optB88-vdW gives S2 Te2 Ti1 W1 [P-6m2] a cell volume per atom of 22.7 Å3/atom.
DFT-LDA predicts that Zr2CO [Imma] has an average DOS within approximately ±0.4 eV of the Fermi level of 0.305 states/eV per atom and a relative energy E_rel (reference: R-3m ordering) of 36.88 meV/atom.
GGA-PBE gives Mo3 Ta3 W1 [R3m] (-2.25% equibiaxial strain in (0001)) (remark: doubtful: the k-mesh, or the interpolation on it, may be too coarse) an average DOS within approximately ±0.2 eV of the Fermi level of 0.470 states/eV per atom.
GGA-PBEsol predicts that Fe1 Mn1 P2 [Pmc21] has a mass density of 6.505 g cm⁻³ and an average nearest-neighbor distance of 2.220 Å.
GGA-PBE gives Cr2 Fe1 Sb2 Ti2 [I4/m] a highest spin magnetic moment among all atomic sites of 1.640 μB.
GGA-PBE gives Mn1 Te2 Zn1 [Cm] (+0.75% equibiaxial strain in (010)) an a-axis lattice constant of 7.578 Å, a length of lattice vector b of 4.376 Å, a lattice constant c of 7.725 Å, a mass density of 5.151 g cm⁻³, an average nearest-neighbor distance of 2.686 Å and a shortest bond length from Zn to its first coordination sphere of 2.683 Å.
SCAN gives S4 Se4 Ta1 W3 [P3m1] (remark: doubtful: it includes the strain energy of another functional's geometry) a formation energy from the elements of -0.73 eV atom⁻¹.
PET-OMAD-S (machine-learned potential) gives PdAl2 [Fm-3m] a v_L (polycrystal) of 5.897 km/s, a shear sound speed (polycrystalline) of 2.925 km/s and a Θ_D (elastic) of 379.9 K.
GGA-PBEsol predicts that antiperovskite Sc3InC has a v_L (polycrystal) of 6.866 km/s, a shear sound speed (polycrystalline) of 4.317 km/s and a Θ_D (elastic) of 537.7 K.
GGA-PBEsol predicts that Cs2 S3 [Cmc21] has a harmonic mean of the directional hole effective masses of 3.075 m0.
GGA-PBE gives Ge1 Si9 Ta1 W4 [I4mm] (+1% equibiaxial strain in (001)) an out-of-plane strain normal to (001) of -0.376 %.
PBE+U predicts that Gd2Pd2Bi [P4/mbm] has a formation energy from the elements of -0.84 eV atom⁻¹.
PET-OMat-S (machine-learned potential) predicts that Nb2Si2CGe3 [Amm2] has a formation energy from the elements of 0.45 eV atom⁻¹.
MEAM (force field) predicts that Al1 N1 [P63/mmc] (under uniaxial strain of +1.5% in the [11-20] direction, other dimensions fixed) has a strain-induced change in total energy of 2.954 meV/atom and a uniaxial stress σ (positive in tension) of 6.841 GPa.
rev-vdW-DF2 gives O2 Pb1 Zn1 [P4mm] (uniaxial strain ε = -1.2% along [110]) a mean strain normal to the load axis of 0.612 %.
rigid-ion Morse (force field) predicts that Ge1 O4 Si1 [F-43m] has a v_L (polycrystal) of 8.587 km/s, a shear sound speed (polycrystalline) of 4.122 km/s and a Θ_D (elastic) of 518.3 K.